First-principles data

Calculations on MnFe14Si (Cmmm) with r2SCAN (remark: doubtful: it includes the strain energy of another functional's geometry) yield a formation energy of 0.01 eV/atom.
With PBEsol, we obtain for monoclinic intermetallic Rh$_{6}$PtCu (C2/m) a formation energy of 0.02 eV/atom.